Computed values

Formula, Case, Functional, Remark, Result
"Sr-W co-doped m-Hf0.5Zr0.5O2 (P21/c), 6.25 cat% Sr and 6.25 cat% W", "stress-free, Hf14Zr14Sr2W2O64 SQS supercell, one configuration", PBEsol, not checked against measurements, smallest pseudocubic lattice constant 5.141 Å; intermediate pseudocubic lattice constant 5.217 Å; longest pseudocubic lattice parameter 5.297 Å
H-covered 4H-SiC(000-1) face (H:C = 1:1 in the top layer) after 3.1 H per nm² are replaced by Cl, surface unit cell of 0.98 nm², HSE06//r²SCAN+rVV10, on the hexagonally stacked one of this polytype's two terraces; r2SCAN+rVV10 missed its lab check on level shifts, VBM of the upper half of the slab vs. vacuum -5.75 eV; CBM of the slab's upper half vs. vacuum -2.40 eV